Q: What does DFT (PBEsol) give for a Fe(Rh) center (10-fold site) in YRh₄Ga₆ (P-6m2) (1/12 substitution)?
A: The substitution energy E_sub is 1.56 eV.

Q: What does N12 give for a Ni(Co) center in CoSi₄ (I4/mmm) (1/5 substitution)?
A: The substitution energy E_sub is 0.91 eV.

Q: What does PET-OMAD-S (machine-learned potential) give for a Sb(As) center in In₂PAs (P4/mmm) (1/8 substitution)?
A: The substitution energy E_sub is 0.45 eV.

Task: estimate the r2SCAN meta-GGA result for a Cs(Rb) center in RbAgC₂ (P4/mmm) (1/8 substitution).
Answer: substitution energy E_sub 0.03 eV